First-principles data

Task: estimate the r²SCAN result for La2MgSn (P4/mmm).
Answer: field gradient Vzz (La) 6.91 ×10²¹ V/m², field gradient's asymmetry (La) 0.45, quadrupole coupling size (La) 34.4 MHz, highest NQR line (La) 7.22 MHz, field gradient Vzz (Mg) -1.01 ×10²¹ V/m² and field gradient's asymmetry (Mg) 0.00